Compound	Case	Functional	Remark	Mo-projected weight of the conduction-band edge [%]	Conduction band edge spin splitting (minority minus majority) [eV]
ZnO:Mo (P6₃mc) with [Mo] = 5.9×10²⁰ cm⁻³ (1.39% of Zn sites)	periodic doping, neutral charge state, lattice vectors held at pristine r2SCAN values, 3m symmetry at the dopant, SOC off	TASK on r²SCAN geometries	not checked against measurements	0.8	0.032